First-principles data

tetragonal Ga2Se2Te (space group I41md), tin substitutional on tellurium (SnTe), 1 out of 8 | PBEsol | ΔE_sub: 1.51 eV